Simulation summary

Task: estimate the rMS-RPBEl result for the (010) surface of Ge3Si (Pmc21) (20.6 Å film, hydrogen-capped).
Answer: electron affinity (EA) 3.53 eV